Computed values

## tetragonal ScAsSe (I4/mmm)
PBEsol results
ΔHf: -1.27 eV per atom

## orthorhombic SnPbSi2O8 (Cmm2)
r²SCAN results
remark: without LO-TO splitting
ω_max(Γ): 844 cm^-1